DFT results

Formula	Symmetry	Theory	Result
MnLiBr4	P2/m	r2SCAN meta-GGA	Curie temperature 113 K; mean field temperature 175 K; Curie Weiss temperature 175 K; magnon bandwidth 42 meV
In3Sn	P4/mmm	r2SCAN meta-GGA	nearest neighbours (In–In) 3.30 Å; nearest neighbours (In–Sn) 3.30 Å
RhSc6O12	R-3	r2SCAN shifted to the HSE06 gap	calculated onset above band gap 0.08 eV; onset of direct absorption at 10 per μm 1.60 eV; direct absorption at 589 nm 31 per μm; efficiency of an ideal solar cell 0.5 μm thick by direct absorption 30.1 %
Eu2O2S	P-3m1	r2SCAN meta-GGA	colour CIELAB (L*) 38; colour CIELAB (a*) 9; colour CIELAB (b*) -7; colour CIELAB (C*) 11